Computed values

With rev-vdW-DF2, we obtain for Al(CH₃)₂Cl(ads) on Ru(0001) (remark: this method missed its lab check on binding energies; some starts fell apart, so it may be short-lived) a harmonic ΔG_ads at 200 °C, 10 Pa of -0.49 eV, a harmonic ΔG_ads at 300 °C, 10 Pa of -0.20 eV and a harmonic ΔG_ads at 400 °C, 10 Pa of 0.08 eV.
With ωB97M(2)//PBE0-D3(BJ), we obtain for the gas-phase reaction Sn(OMe)4 + H2S → Sn(OMe)3(SH) + MeOH (remark: not checked against measurements) a ΔH(298 K) of reaction of -38.0 kJ mol⁻¹.
Calculations on WCl5 adsorbed on a full inhibitor layer of acetic acid (bound by AcOH + OH* → C2H3O2* + H2O; 3.4 per nm²), less one molecule per cell, on a-SiO₂ with a surface OH coverage of 4.1 per nm² (1.45 nm² surface unit cell, gas-phase pressure of 10 Pa) with transition-state theory on optB88-vdW//r2SCAN+rVV10 (remark: not checked against measurements; one patch of a glass that a learned potential made; the slab has a lower form; with estimated vibrations) yield a log10 of the equilibrium fractional coverage of the molecular (non-dissociated) precursor state at 400 °C, ignoring its reactions of -4.2.
Calculations on Mo(CH3NCH2)(N(CH3)2)3 adsorbed on Si-terminated Mo3Si(110) with rev-vdW-DF2 yield a q_Bader(ads) of -1.80 e, an adsorbate-induced work function change, one adsorbate per 2.03 nm² of -0.95 eV and a highest harmonic wavenumber of the adsorbate of 3058 cm-1.
Calculations on Ge migration by the vacancy mechanism in W (space group Im-3m) (path: the lowest for long-range travel, on W's site, paired with a vacancy of W) with r2SCAN (remark: the same calculation in PBEsol missed its lab check) yield an activation volume for migration (positive when the barrier increases with pressure) of 0.4 Å³, a lowest slope of migration energy vs. tensile biaxial strain in the (110) plane among hop orientations of -82 meV/%, a dE_m/dε for in-plane biaxial strain, (110) plane (ε > 0 in tension, max. over orientations) of 47 meV/%, a lower limit over orientations of the slope of hopping barrier versus tensile strain, uniaxial loading along [100] of -15 meV/% and a (∂E_m/∂ε)_max over orientations, uniaxial stress along [100], tension positive of 2 meV/%.
Calculations on an O atom (bonded to 2 Ga and 1 Zn; 2.84 Å from the defect) at an O vacancy holding one H (charge +1; as H on metal; the missing O was bonded to 2 Ga and 2 Zn; nearest metals Zn at 1.8 Å, Zn at 2.0 Å, Ga at 2.5 Å, Zn at 3.0 Å and Ga at 3.0 Å) in amorphous Ga-Zn oxide (Ga:Zn = 1:1) with r2SCAN (remark: such values missed their lab check; a learned potential made the glass) yield a ¹⁷O quadrupolar coupling constant C_Q of 4.67 MHz and an electric field gradient asymmetry parameter of 0.78.
Calculations on AuMg₃ (space group P6₃cm) (r2SCAN-relaxed structure) with r2SCAN yield an average Fermi velocity of 9.62 ×10⁵ m/s.
Calculations on an isolated system of one neutral lithium atom and one neutral calcium atom (lowest potential curve found, separated-atom asymptote set to zero) with scalar-relativistic LDA (remark: not checked against measurements) yield a pair interaction energy at an interatomic distance of 1.3 Å of 7.970 eV, a pair interaction energy at an interatomic distance of 1.4 Å of 5.826 eV, a pair interaction energy at an interatomic distance of 1.5 Å of 4.413 eV, a pair interaction energy at an interatomic distance of 1.6 Å of 3.444 eV, a pair interaction energy at an interatomic distance of 1.8 Å of 2.177 eV and a pair interaction energy at an interatomic distance of 2 Å of 1.322 eV.
Calculations on gaseous ZnFCl⁺ (doublet, cation of: chlorofluorozinc) with ωB97X-D3(BJ) yield a zero point energy (ZPE) of 0.075 eV.
With LC-ωPBE-D3(BJ)/SMD//B3LYP-D4, we obtain for Si-O bond breaking by HF(aq) together with H₃O⁺(aq) in a cluster model of HSQ (SiH₂(OH)-OSiH₃) (1 M pre-complexed etchant, +3 explicit H2O, associative route) (remark: this method missed its lab check; the change with temperature is unreliable) a log10 of the Eyring rate constant per bond (s⁻¹) at 80 °C and 1 M preassociated etchant of 2.3.
Calculations on atomic chlorine on the silicon-terminated (112) face of tetragonal MoSi₂ precovered with nitrogen at 9.7 atoms/nm² (cell cross-section 1.24 nm^2) with optB88-vdW//rev-vdW-DF2 (remark: the same calculation in rev-vdW-DF2 missed its lab check on clean surfaces; the surface itself rearranges; the layer has a lower arrangement that the search missed; may include a further rebuilding of the surface) yield a chemisorption or physisorption energy (negative if bound) of -4.21 eV and an adsorption energy difference from the bare surface (positive if weaker) of -0.44 eV.
Calculations on Zn at the Cu(111)/TiN(111) coincidence interface with Ti-terminated TiN (one solute atom per 0.66 nm², with TiN strained -2.4% and -2.4% to fit a 4:3 surface-cell match at 30° rotation) with r2SCAN (remark: not checked against measurements; an idealized interface, with no sites tried inside the TiN; the conductor would break within itself first) yield a free-surface segregation energy of a solute from a substitutional site in bulk Cu to the TiN fracture surface (negative if bound) of 0.10 eV.